- boundary diffusion of Co in hcp Ru along the (11-24)[1-100] symmetric tilt boundary: r²SCAN (remark: this method missed its lab check) solute segregation energy from the preferred site in bulk ruthenium (negative for binding) -0.41 eV